Computed values

NbFe4Al (F-43m); r²SCAN; mean atoms-in-molecules (AIM) basin volume for Nb 14.9 Å³; mean atoms-in-molecules (AIM) basin volume for Fe 13.2 Å³; mean atoms-in-molecules (AIM) basin volume for Al 10.4 Å³
Rb2PbHgO4 (C2); r²SCAN; mean atoms-in-molecules (AIM) basin volume for Rb 24.8 Å³; mean atoms-in-molecules (AIM) basin volume for Pb 19.3 Å³; mean atoms-in-molecules (AIM) basin volume for Hg 22.6 Å³; mean atoms-in-molecules (AIM) basin volume for O 16.6 Å³
TiTaRh6 (P4/mmm); r²SCAN; mean atoms-in-molecules (AIM) basin volume for Ti 9.0 Å³; mean atoms-in-molecules (AIM) basin volume for Ta 12.0 Å³; mean atoms-in-molecules (AIM) basin volume for Rh 15.4 Å³
La2VZnN (P4/mmm); r²SCAN; mean atoms-in-molecules (AIM) basin volume for La 24.0 Å³; mean atoms-in-molecules (AIM) basin volume for V 19.0 Å³; mean atoms-in-molecules (AIM) basin volume for Zn 27.9 Å³; mean atoms-in-molecules (AIM) basin volume for N 13.7 Å³
Y3RhIr2Al2Sn (Amm2); r²SCAN; mean atoms-in-molecules (AIM) basin volume for Y 14.7 Å³; mean atoms-in-molecules (AIM) basin volume for Rh 28.5 Å³; mean atoms-in-molecules (AIM) basin volume for Ir 30.9 Å³; mean atoms-in-molecules (AIM) basin volume for Al 10.4 Å³; mean atoms-in-molecules (AIM) basin volume for Sn 22.6 Å³
C7H9N3O (P21/c); r2SCAN+rVV10; mean atoms-in-molecules (AIM) basin volume for C 10.7 Å³; mean atoms-in-molecules (AIM) basin volume for H 5.3 Å³; mean atoms-in-molecules (AIM) basin volume for O 15.8 Å³; mean atoms-in-molecules (AIM) basin volume for N 13.8 Å³
C12H12CoO6 (P21/c); r2SCAN+rVV10; mean atoms-in-molecules (AIM) basin volume for Co 9.1 Å³; mean atoms-in-molecules (AIM) basin volume for H 5.1 Å³; mean atoms-in-molecules (AIM) basin volume for C 10.2 Å³; mean atoms-in-molecules (AIM) basin volume for O 15.0 Å³
Y3Se (R-3m); r2SCAN+rVV10; mean atoms-in-molecules (AIM) basin volume for Y 28.5 Å³; mean atoms-in-molecules (AIM) basin volume for Se 29.8 Å³
Mn2Rh3Zn (Cmmm); r²SCAN; mean atoms-in-molecules (AIM) basin volume for Mn 10.2 Å³; mean atoms-in-molecules (AIM) basin volume for Rh 17.0 Å³; mean atoms-in-molecules (AIM) basin volume for Zn 10.8 Å³
Zr2Br3Cl3 (Pm); r2SCAN+rVV10; mean atoms-in-molecules (AIM) basin volume for Zr 13.4 Å³; mean atoms-in-molecules (AIM) basin volume for Br 36.0 Å³; mean atoms-in-molecules (AIM) basin volume for Cl 31.1 Å³
CuGa2Al6 (Immm); r²SCAN; mean atoms-in-molecules (AIM) basin volume for Cu 28.7 Å³; mean atoms-in-molecules (AIM) basin volume for Ga 30.0 Å³; mean atoms-in-molecules (AIM) basin volume for Al 11.7 Å³
Li3CuF7 (Cm); r²SCAN; mean atoms-in-molecules (AIM) basin volume for Li 3.1 Å³; mean atoms-in-molecules (AIM) basin volume for Cu 6.5 Å³; mean atoms-in-molecules (AIM) basin volume for F 14.8 Å³
SrY2Ga2 (P4/mbm); r²SCAN; mean atoms-in-molecules (AIM) basin volume for Y 21.3 Å³; mean atoms-in-molecules (AIM) basin volume for Sr 22.6 Å³; mean atoms-in-molecules (AIM) basin volume for Ga 35.4 Å³
YHf2Pt2 (I4/mmm); r²SCAN; mean atoms-in-molecules (AIM) basin volume for Y 17.8 Å³; mean atoms-in-molecules (AIM) basin volume for Hf 15.4 Å³; mean atoms-in-molecules (AIM) basin volume for Pt 31.4 Å³
W2RhPt (Pmm2); r²SCAN; mean atoms-in-molecules (AIM) basin volume for W 13.7 Å³; mean atoms-in-molecules (AIM) basin volume for Rh 15.2 Å³; mean atoms-in-molecules (AIM) basin volume for Pt 17.0 Å³
ScNb2O6 (P21/c); r²SCAN; mean atoms-in-molecules (AIM) basin volume for Sc 8.5 Å³; mean atoms-in-molecules (AIM) basin volume for Nb 9.6 Å³; mean atoms-in-molecules (AIM) basin volume for O 13.2 Å³
Tl2PbNpS4 (P2/m); r2SCAN+rVV10; mean atoms-in-molecules (AIM) basin volume for Tl 30.4 Å³; mean atoms-in-molecules (AIM) basin volume for Pb 24.1 Å³; mean atoms-in-molecules (AIM) basin volume for Np 19.6 Å³; mean atoms-in-molecules (AIM) basin volume for S 28.2 Å³
Ba6N3H2I (P-3m1); r2SCAN+rVV10; mean atoms-in-molecules (AIM) basin volume for Ba 28.6 Å³; mean atoms-in-molecules (AIM) basin volume for N 21.0 Å³; mean atoms-in-molecules (AIM) basin volume for H 16.9 Å³; mean atoms-in-molecules (AIM) basin volume for I 44.3 Å³
KZnBr3·2H2O (P21/c); r²SCAN; mean atoms-in-molecules (AIM) basin volume for K 21.5 Å³; mean atoms-in-molecules (AIM) basin volume for Zn 13.3 Å³; mean atoms-in-molecules (AIM) basin volume for O 17.6 Å³; mean atoms-in-molecules (AIM) basin volume for H 2.4 Å³; mean atoms-in-molecules (AIM) basin volume for Br 41.6 Å³
C6H18MgN4O12S2 (P-1); r2SCAN+rVV10; mean atoms-in-molecules (AIM) basin volume for N 12.8 Å³; mean atoms-in-molecules (AIM) basin volume for H 2.9 Å³; mean atoms-in-molecules (AIM) basin volume for Mg 4.6 Å³; mean atoms-in-molecules (AIM) basin volume for C 10.4 Å³; mean atoms-in-molecules (AIM) basin volume for O 18.3 Å³; mean atoms-in-molecules (AIM) basin volume for S 5.2 Å³
Zr3Cu3Zn8 (Immm); r²SCAN; mean atoms-in-molecules (AIM) basin volume for Zr 15.5 Å³; mean atoms-in-molecules (AIM) basin volume for Cu 13.7 Å³; mean atoms-in-molecules (AIM) basin volume for Zn 15.7 Å³
MgZrCl6 (P-31c); r2SCAN+rVV10; mean atoms-in-molecules (AIM) basin volume for Mg 5.4 Å³; mean atoms-in-molecules (AIM) basin volume for Zr 11.6 Å³; mean atoms-in-molecules (AIM) basin volume for Cl 30.9 Å³
Na2CaHfH8 (I-4); r²SCAN; mean atoms-in-molecules (AIM) basin volume for Na 9.9 Å³; mean atoms-in-molecules (AIM) basin volume for Ca 13.8 Å³; mean atoms-in-molecules (AIM) basin volume for Hf 12.6 Å³; mean atoms-in-molecules (AIM) basin volume for H 11.9 Å³
Li4NiGeO6 (C2); r2SCAN+U; mean atoms-in-molecules (AIM) basin volume for Li 2.8 Å³; mean atoms-in-molecules (AIM) basin volume for Ni 6.6 Å³; mean atoms-in-molecules (AIM) basin volume for Ge 6.0 Å³; mean atoms-in-molecules (AIM) basin volume for O 12.3 Å³